{"formula": "beta-Si3N4", "sg": "P6_3/m, no. 176", "case": "Tc_Si, charge +2, spin 1/2, about Cs symmetry, nucleus: Si with 4 N at 1.71 to 1.79 Å, 3.16 Å from the atom with the most spin", "xc": "DD-PBE0 on HSE06 geometries", "remark": "the isotropic part lacks core polarization", "isotropic ²⁹Si hyperfine coupling a [MHz]": -8.66, "axial ²⁹Si hyperfine coupling b (A∥ = a + 2b) [MHz]": -1.65}
{"formula": "ZrSiO4", "sg": "I4_1/amd, no. 141", "case": "Ta_Zr", "xc": "HSE", "remark": "spin-orbit coupling matters here, and is left out; less sure for a partly filled d or f shell; the carriers may be the host's own; a charge may not be stable; the host's gap may be too narrow; this method missed its lab check", "transition level above valence band (0/-1) [eV]": 6.31, "transition level below conduction band (0/-1) [eV]": 0.15}
{"formula": "initially clean Mo(211) after adsorption of 8.3 S atoms per nm²", "case": "removal of one surface atom as Mo(g), 0.97 nm² cell", "xc": "r2SCAN+rVV10", "remark": "not checked against measurements; a rebuilt layer, which a real surface needn't reach; an upper bound; r2SCAN+rVV10's magnetism here may be an artefact", "removal energy (at the easiest site found, with any ligands taken from the surface) [eV]": 6.51}
{"formula": "Ni2Si", "sg": "Pnma, no. 62", "case": "free-standing (100) slab, 1.23 nm thick,, 30 atomic layers, both faces Ni-terminated and cut 0.63 Å above the next Ni layer", "xc": "PBEsol on rescaled r2SCAN geometries", "remark": "not checked against measurements", "excess energy over the bulk crystal (0 K) [eV/atom]": 0.229, "excess energy per nominal surface area (0 K) [J/m²]": 2.12}
{"formula": "vacuum-separated Hf0.5Zr0.5O2 (100) slab containing 6 cation planes and constructed from the non-centrosymmetric orthorhombic structure (space group Pca2_1)", "case": "polar axis c, Hf and Zr in alternate planes, 1×2 cell, bare, doped with 2 In for Hf and 1 O vacancy per 51 Å² cell, dopants in the second cation layer at the face with the lower vacuum level before doping", "xc": "r2SCAN on r2SCAN+rVV10 geometries", "remark": "the same calculation in r2SCAN+rVV10 missed its lab check; the doped film is only metastable with the dopants in the middle; includes a rearrangement of a face with the dopants in the middle", "segregation energy from the film's middle (negative if favorable) [eV per In]": -0.058}
{"formula": "ZrSi2", "sg": "Cmcm, no. 63", "case": "bound He–vacancy pair, with the vacancy on the Zr site,, He next to 10 Si, including the vacancy's formation, He taken from He gas, removed Zr referred to the pure element", "xc": "r2SCAN+rVV10 on rescaled r2SCAN geometries", "remark": "not checked against measurements", "solution energy (without zero-point energy) [eV]": 4.50, "solution energy (with zero-point energy from r2SCAN) [eV]": 4.58}
{"formula": "gaseous SiCl3(iPr-amd)", "case": "name: trichloro(N,N'-diisopropylacetamidinato)silane", "xc": "ωB97M-V without VV10//ωB97X-D3(BJ)", "remark": "not checked against measurements", "mean static electronic polarizability [Å³]": 26.2}
{"formula": "an O vacancy with added NH near the interface of amorphous Al2O3 on amorphous SiO2", "case": "0.6 Å into the amorphous Al2O3 from interface 1", "xc": "r²SCAN", "remark": "one site in one model; the glass itself may hold the carrier; the same calculation in HSE06 missed its lab check", "transition level above valence band of amorphous Al2O3 (+1/0) [eV]": 0.45}
{"formula": "a-InZnO (In:Zn = 2:1)", "case": "In atom (bonded to 6 O; 3.70 Å from the defect) at an O vacancy (charge +2; the missing O was bonded to 3 In; nearest metals In at 2.3 Å, In at 2.3 Å, In at 2.4 Å, Zn at 3.1 Å and In at 3.6 Å)", "xc": "r²SCAN", "remark": "such values missed their lab check, which had only other elements; a learned potential made the glass", "quadrupole coupling C_Q of ¹¹⁵In [MHz]": 112, "field-gradient asymmetry η": 0.74}
{"formula": "P-site-doped AlP (F-43m) with 3.8×10²⁰ Se atoms per cm³ (1.56% of that sublattice)", "case": "periodic array of neutral dopants, at the undoped r2SCAN lattice, no spin-orbit coupling", "xc": "r²SCAN", "remark": "the same calculation in HSE06 missed its lab check", "calculated change in the band gap on doping (between the host-like band edges) [eV]": -0.005}
{"formula": "thermal ALD of RuAl on Al-terminated RuAl(100) from Ru(C6H6)(chd), then Al(C2H5)3", "case": "doses: 10 Pa for 2 s then 100 Pa for 10 s, with 5 s purges, chd: 1,3-cyclohexadiene", "xc": "a mean-field microkinetic model on rev-vdW-DF2 (worse than guessing on published processes)", "remark": "this model missed its lab check; growth from the precursor alone may be false; the model has no sink for the precursor's carbon, so any that stays limits growth; the cycles deposit an excess of the co-reactant's metal, with solid Al4C3 favoured; the co-reactant alone keeps depositing its own metal; not yet steady", "net Al growth per cycle (300 °C) [atoms/nm²]": 9400, "net Ru growth per cycle (300 °C) [atoms/nm²]": 0.097}
{"formula": "As vacancy in the interfacial region of pseudomorphic Al0.25Ga0.75As on GaAs(001)", "case": "5.0 Å into the Al0.25Ga0.75As from interface 1, at a site bonded to 1 Al + 3 Ga, Fermi level at the VBM of GaAs, against grey As", "xc": "r²SCAN", "remark": "one site in one model; includes a wider rearrangement of the stack; not checked against measurements", "formation energy (charge 0) [eV]": 3.82, "formation energy (charge -1) [eV]": 4.25}
{"formula": "initially bare tetragonal SrTiO3(001), SrO-ended, after replacing 9.9 O per nm² by S", "case": "reaction O(surface) + 1/2 S2(g) → S(surface) + 1/2 O2(g), 1.21 nm² cell", "xc": "HSE06//r2SCAN+rVV10", "remark": "not checked against measurements; the slab may be too thin; this coverage is unstable against its neighbours, or a lower structure was missed", "mean reaction energy (from zero up to this coverage) [eV]": 1.76}
{"formula": "dimerized Si(100)-(2×1) with one terminal Si-H bond per dimer atom", "case": "etch step (*Si)2SiBr2 → the surface without it + SiBr2(g) (SiBr2 leaving; once the site has reacted with 1 HBr), 1.18 nm² cell", "xc": "HSE06-D3(BJ)//r2SCAN+rVV10", "remark": "r2SCAN+rVV10 missed its lab check on barriers; a lower path may exist; the products lie above the transition state; the saddle covers only part of the step", "activation barrier [eV]": 2.44, "overall barrier (largest rise from any state to a later one, desorption included) [eV]": 3.76}
{"formula": "gas-phase reaction SiHCl2OH + H2O → SiHCl(OH)2 + HCl", "xc": "ωB97M-V//ωB97X-D3(BJ)", "remark": "this method missed its lab check on activation energies; part of the path wasn't followed, so the barrier may be higher", "activation enthalpy at 298 K (from separated reactants, singlet path) [kJ/mol]": 49.5}
{"formula": "lone Hf ad-atom directly on TiC(100), with no layer in between", "xc": "transition-state theory on RPBE with r2SCAN+rVV10's prefactor", "remark": "the same calculation in r2SCAN+rVV10 missed its lab check on barriers", "rate per path of hopping in the easiest direction (25 °C) [s⁻¹]": 460, "rate per path of hopping in the easiest direction (100 °C) [s⁻¹]": 53000, "rate per path of hopping in the easiest direction (250 °C) [s⁻¹]": 1.2e+07, "rate per path of hopping in the easiest direction (400 °C) [s⁻¹]": 2.4e+08}
{"formula": "H interstitial in amorphous In-W-O (In:W = 14:1)", "case": "156-atom sample no. 3, Fermi level at the conduction band minimum, against ½H2", "xc": "HSE", "remark": "a learned potential made the glass; not checked against measurements", "formation energy at the most stable site (charge +1) [eV]": -1.55, "formation energy at the most stable site (charge -1, counting only the hydride at -1) [eV]": 0.97}
{"formula": "SiH(NMe2)3 adsorbed on bare GaAs(110)", "case": "coverage 0.74 per nm², intact", "xc": "RPBE-D3//r2SCAN+rVV10", "remark": "the same calculation in r2SCAN+rVV10 missed its lab check", "adsorption energy (negative if bound) [eV]": -0.71}
{"formula": "wurtzite AlN", "sg": "P6_3mc, no. 186", "case": "(Hf_Al–H_i) defect complex, charge 0, Cs symmetry, local vibrational mode: the highest of 3, mainly a stretch of Hf-H", "xc": "HSE06 at r2SCAN's lattice", "harmonic wavenumber [cm-1]": 1878}
{"formula": "alpha-Al2O3", "sg": "R-3c, no. 167", "case": "Co_Al, charge -1, spin 3/2, about C3 symmetry, nucleus: Al with 6 O at 1.81 to 1.98 Å, 3.57 Å from the atom with the most spin, mean of 3 alike", "xc": "r2SCAN on HSE06 geometries", "remark": "the isotropic part lacks core polarization", "isotropic ²⁷Al hyperfine coupling a [MHz]": 0.56, "axial ²⁷Al hyperfine coupling b (A∥ = a + 2b) [MHz]": 0.43}
{"formula": "a (110) superlattice of perovskite BaTiO3 and BaSnO3", "case": "2 and 2 cation planes in turn, stress-free, space group Pma2, pseudocubic axes a ≤ b, single domain at 0 K and fixed strain", "xc": "r2SCAN+rVV10 with PBEsol's Born charges and ε∞", "remark": "this method missed its lab check; the cell is polar, so this may be a frozen ferroelectric's response", "lowest principal static permittivity": 19.9, "middle principal static permittivity": 31.8, "highest principal static permittivity": 64.6}
{"formula": "amorphous In-Ga-Zn oxide (In:Ga:Zn = 1:3:6)", "case": "Zn atom (bonded to 4 O; 3.79 Å from the defect) at an O vacancy holding two H (charge 0; as two H on metals; the missing O was bonded to 4 Zn; nearest metals Zn at 1.8 Å, Zn at 2.1 Å, Zn at 2.4 Å, Zn at 2.8 Å and Ga at 3.4 Å)", "xc": "LAK on r2SCAN geometries", "remark": "such values missed their lab check; a learned potential made the glass", "quadrupole coupling C_Q of ⁶⁷Zn [MHz]": 17.7}
{"formula": "c-BN", "case": "(V_B–H_i) defect complex, charge +1, spin 3/2, about C3v symmetry", "xc": "r2SCAN on HSE06 geometries", "remark": "a state with opposed spins is lower; not HSE06's ground state", "net spin on all the B atoms [electrons]": -0.07, "net spin on all the H atoms [electrons]": 0.06, "net spin on all the N atoms [electrons]": 3.00}
{"formula": "HfF4(100) surface", "case": "ligand transfer F* + BCl3 → Cl* + BFCl2, which hands Cl to a top Hf atom (originally bonded to 6 F; already with 2 Cl in place of as many F), 1.52 nm² cell", "xc": "r2SCAN+rVV10", "zero-point correction to the adsorption energy before reaction [eV]": 0.01}
{"formula": "bare hexagonal La2O3(0001)", "case": "ordered monolayer of the amine C8H19N (R-NH2 → RNH2*, R = octyl), 2.99 molecules per nm², 2 per cell", "xc": "r2SCAN+rVV10 on rev-vdW-DF2 geometries", "remark": "not checked against measurements", "reaction energy per molecule (from the uncoated surface and the gas, negative if favourable) [eV]": -1.32}
{"formula": "gas-phase dissociative electron attachment e⁻ + NbF5(NMe3) → NbF4(NMe3) + F⁻", "xc": "ωB97M-V//ωB97X-D3(BJ)", "remark": "not checked against measurements", "thermochemical threshold energy at 0 K [eV]": 1.96}
{"formula": "bare Pt(111)", "case": "adsorbed product of the step CCTBA → CO* + C11H10Co2O5* (CCTBA dissociates at its Co-C bond), coverage 0.94 per nm²", "xc": "r2SCAN on r2SCAN+rVV10 geometries", "remark": "the program warned about the relaxation's electronic state; the product may have lower forms", "work function with the adsorbate [eV]": 5.29}
{"formula": "clean (001)-oriented monoclinic HfO2 surface", "case": "Si atom (bonded to 3 C and Cl) of intact adsorbed SiMe3Cl, coverage 0.95 per nm²", "xc": "PBEsol ΔSCF on r2SCAN+rVV10 geometries", "remark": "not checked against measurements; the surface is metastable, as it has a lower form; at best metastable, as a reacted form is lower; a bond of the surface opens", "core-level Si 2p3/2 binding-energy shift (relative to Si bonded to 3 C and Cl in gaseous SiMe3Cl) [eV]": 0.52}
{"formula": "MgO", "sg": "Fm-3m, no. 225", "case": "Pd_Mg, net spin 0 μB at charge +2 and 1 μB at charge +1", "xc": "HISS", "remark": "such values missed their lab check", "vertical emission energy if radiative (electron capture at charge +2) [eV]": 4.02, "vertical photoionization energy (electron release from charge +1) [eV]": 7.25, "vertical emission energy if radiative (hole capture at charge +1) [eV]": 0.56, "vertical photoionization energy (hole release from charge +2) [eV]": 3.79}
{"formula": "reaction Co(tmeda)Cl2* → CoCl2* + tmeda* on Si-terminated CoSi2(111) precovered with 5.4 CH3 per nm²", "case": "1.49 nm² cell, tmeda: tetramethylethylenediamine", "xc": "harmonic transition-state theory on rev-vdW-DF2", "remark": "this method missed its lab check on clean surfaces' barriers; the surface itself rearranges; DFT didn't follow the whole path; may be too fast, as any rise to the separated fragments isn't counted", "log10 of the forward rate constant in s⁻¹ (200 °C)": 0.9, "log10 of the forward rate constant in s⁻¹ (300 °C)": 2.9, "log10 of the forward rate constant in s⁻¹ (400 °C)": 4.3}
{"formula": "single Sn adatom at an A step (with a square microfacet) of Ag(111)", "xc": "r2SCAN+rVV10", "remark": "this method missed its lab check on metal adatoms", "adsorption energy at the step's foot, from the free atom (negative if bound) [eV]": -3.934}
{"formula": "attack of OH⁻(aq) that breaks the Hf–O bond of HfF3-OSi(OH)3 (a cluster representing hafnium silicate)", "case": "3 further explicit waters, etchant at 1 mol/L, hydrolysis", "xc": "LC-ωPBE-D3(BJ)/SMD//B3LYP-D4", "remark": "this method missed its lab check; the metal has fewer neighbors than in many solids, so may react far more easily than its film; the metal may hold too few waters; ωB97M-V's barriers on metals are below measured ones; forms with a further bridge, which can be much lower, were left out", "Gibbs energy barrier at 25 °C (largest rise from the reactants or any minimum reached first) [kJ/mol]": 50.4, "log10 of the Eyring rate per bond in s⁻¹ (25 °C, 1 mol/L of etchant)": 4.0}